DFT results

r²SCAN gives a Ga atom (bonded to 4 O; to 5 O without the defect; 2.00 Å from the defect) at an O vacancy (charge +2; the missing O was bonded to 1 In and 2 Ga; nearest metals Ga at 1.9 Å, Ga at 2.0 Å, In at 2.4 Å, Ga at 3.3 Å and Ga at 3.5 Å) in low-density amorphous InGaZnO4 (4.75 g/cm³) (remark: not checked against measurements; a learned potential made the glass; without the cell's charged background, about 0.2 eV higher per unit of positive charge; with the core hole its sign may differ) a Ga 1s XPS binding energy shift (initial-state approximation) referenced to the mean of all Ga sites in the defect-free film of 0.48 eV and an initial-state chemical shift of the Ga 1s XPS binding energy from the same atom's defect-free value of 0.62 eV.